DFT results

crystal, space group, case, functional, result
RbLuHf2O6, P-3m1, -, r2SCAN+rVV10, ΔH_f -3.46 eV per atom
PaZrAs2, R-3m, without spin polarization, DFT-r2SCAN, crystallographic density D_x 8.84 g/cc; E_coh 5.71 eV per atom; total DOS at the Fermi energy 0.886 per eV per atom